Simulation summary

Electrons in Sb2O3 [Pccn] was studied in HSE06 + SOC, where its Seebeck coefficient at 600 K and a carrier concentration of 1e+18 cm⁻³ equals -554 uV/K, its Seebeck coefficient at 600 K and a carrier concentration of 1e+19 cm⁻³ equals -359 uV/K, its Seebeck coefficient at 600 K and a carrier concentration of 1e+20 cm⁻³ equals -181 uV/K and its Seebeck coefficient at 600 K and a carrier concentration of 1e+21 cm⁻³ equals -62 uV/K.
Holes in gold(I) fluoride (AuF) [P2_1/m] was studied in r2SCAN + SOC (remark: The undoped crystal's own electrons and holes change the coefficient by 10 μV/K or more up to 10²⁰ per cm³ at 300 K, up to 10²⁰ at 600 K and up to 10²⁰ at 900 K, and the second set's often at heavier doping and lower temperature too. Those values hang on the overlap, and on giving electrons and holes the same relaxation time. r2SCAN can close a real gap. HSE06 gives these bands a gap of 0.23 eV), where its Seebeck coefficient at 600 K and a carrier concentration of 1e+18 cm⁻³ equals 15 uV/K, its Seebeck coefficient at 600 K and a carrier concentration of 1e+19 cm⁻³ equals 17 uV/K, its Seebeck coefficient at 600 K and a carrier concentration of 1e+20 cm⁻³ equals 36 uV/K and its Seebeck coefficient at 600 K and a carrier concentration of 1e+21 cm⁻³ equals 25 uV/K.